First-principles data

orthorhombic VCa2O4 (#55); GGA-PBEsol; magnetization M 0.14 μB per atom
RbKMnF6 (F-43m), (110) surface, 8.8 Å film; HSE; valence band maximum below the vacuum level 9.71 eV